DFT results

r2SCAN run on rock salt silver chloride(001) surface (Fm-3m), t_film = 5.5 Å finished: valence band maximum below the vacuum level = 6.04 eV [lab value: AgCl (Fm-3m): ionisation energy = 7.55 eV (UPS)]
PBE run on zinc-blende BP (F-43m), (110) surface, 20.8 Å film finished: valence band maximum below the vacuum level = 5.46 eV
PBE run on trigonal SnSi2Ge3(11-20) surface (P3m1), 4.1-Å-thick slab passivated with hydrogen finished: valence band maximum below the vacuum level = 5.01 eV
HSE06@PBE run on trigonal GaAlN2(11-20) surface (P3m1), t_film = 6.3 Å finished: valence band maximum below the vacuum level = 6.75 eV
PBE run on rhombohedral bismuth telluride (Bi2Te3) (R-3m), isolated sheet, 1-layer slab finished: valence band maximum below the vacuum level = 5.36 eV [lab value: Bi2Te3 (R-3m): ionisation energy = 5.3 eV (photoemission threshold)]
PBE run on InAlO3 (R3c), (11-20) surface, 7.8 Å film finished: valence band maximum below the vacuum level = 6.53 eV
PBE+D3(BJ) run on ZnSe, (110) film, about 12 Å thick finished: valence band maximum below the vacuum level = 5.65 eV
rSCAN run on Ga2AlP2Sb (P3m1), (11-20) surface, 8.1 Å film finished: valence band maximum below the vacuum level = 5.34 eV
revPBE run on trigonal lanthanum lutetium oxide (LaLuO3) (P3m1), (11-20) surface plane, t_film = 7.5 Å finished: valence band maximum below the vacuum level = 3.74 eV
r²SCAN+D4 run on monoclinic In4Se3S (C2/m), isolated sheet, 2-layer finished: valence band maximum below the vacuum level = 5.99 eV
PBE run on monoclinic NbOBrI (C2), isolated sheet, 1-layer slab finished: valence band maximum below the vacuum level = 5.58 eV
PBEsol run on orthorhombic BaAg2TiSe4(010) surface (I222), t_film = 7.5 Å finished: valence band maximum below the vacuum level = 5.61 eV
PBEsol run on β-Ga2O3 (C2/m), (100) surface, 6.0 Å film finished: valence band maximum below the vacuum level = 7.10 eV
PBE run on monoclinic Mg2ZnSi3N6(010) surface (Cm), t_film = 9.2 Å finished: valence band maximum below the vacuum level = 4.79 eV
WC run on trigonal HgCdSTe(11-20) surface (P3m1), t_film = 6.5 Å finished: valence band maximum below the vacuum level = 5.37 eV
PBEsol+D3(BJ) run on indium antimonide (InSb), (110) thin film, approximately 9 Å thick, with P on the outermost Sb sites finished: valence band maximum below the vacuum level = 4.82 eV
LDA run on tetragonal gallium phosphate (GaPO4) (I-4), (100) surface plane, t_film = 10.0 Å finished: valence band maximum below the vacuum level = 8.71 eV
PBE+D3 run on B1 rubidium bromide(110) surface, t_film = 14.5 Å finished: valence band maximum below the vacuum level = 5.47 eV
HSE06@PBE run on quartz (silica) (P3121), (0001) surface plane, t_film = 7.3 Å finished: valence band maximum below the vacuum level = 9.83 eV [lab value: SiO2 (amorphous): ionisation energy = 9.4 eV]
PBE run on trigonal Ca2SbCl(11-20) surface (P3m1), t_film = 4.6 Å finished: valence band maximum below the vacuum level = 4.14 eV
PBE run on tetragonal In2GaP3(100) surface (I-4m2), t_film = 4.1 Å finished: valence band maximum below the vacuum level = 5.36 eV
LDA run on monoclinic ZrSSe (C2/m), isolated sheet, 2-layer finished: valence band maximum below the vacuum level = 6.11 eV
PBE+D3(BJ) run on trigonal In2SeS (P-3m1), isolated sheet, 2-layer finished: valence band maximum below the vacuum level = 5.78 eV
HSE06 run on rhombohedral Hg2Mg3S4Se(11-20) surface (R3m), t_film = 8.2 Å finished: valence band maximum below the vacuum level = 6.30 eV